First-principles data

We ran DFT (PBEsol) on Ga5BAs6 (space group P3m1) (ε_biax = +3% in the (10-10) plane) and found that its mean biaxial stress (tension positive) is 4.274 GPa.
We ran DFT (r2SCAN) on WS3 (space group Pm-3m) (ε_biax = -2.4% in the (111) plane) and found that its mean biaxial stress (tension positive) is -3.048 GPa.